Computed values

With rev-vdW-DF2 on r2SCAN+rVV10 geometries, we obtain for the reaction Si-F + H2S → Si-SH + HF of one molecule with one Si-F bond in fluorosilicate glass (SiOF) with 7% F (modelled as Si36F8O68) (mean over 3 typical bonds) (remark: the same calculation in r2SCAN+rVV10 missed its lab check on reaction energies; the glass is a bond-switching model) an E(reacted glass) + E(gas-phase by-product) − E(pristine glass) − E(gas-phase reactant) of 0.92 eV.

With HSE06 ΔSCF on r2SCAN+rVV10 geometries, we obtain for an N atom (in C6H18N3Sn; bonded to 2 C and Sn) of the adsorbed product of the step Sn(NMe2)4 → Sn(NMe2)3* + NMe2* on bare monoclinic HfO2(-111) (coverage 0.76 per nm²) (remark: its lab check passed, but had no case like this; the product may have lower forms) a N 1s BE (vs. E_vac of the adsorbate-free surface, one-point calibration to experiment) of 403.48 eV.